A (110) film of La3RhAu (about 12 Å thick (on the ordered crystal's own axes), with Lu for the outermost La) was studied in hybrid DFT (HSE06), where its electronic DOS in a window of about ±0.2 eV centered on the Fermi energy equals 0.815 states/eV per atom.